Calculations on MnPd5 intermetallic (Cmmm, #65) with r2SCAN+rVV10 yield a formation energy per atom of -0.3 eV atom⁻¹.
Calculations on sodalite-type Al6Sr4O12Te with HSE06 yield a formation energy per atom of -3.1 eV atom⁻¹.